Computed values

NiAlMo8Ti2 in P-1; DFT-PBEsol; theoretical bandgap energy 0.00 eV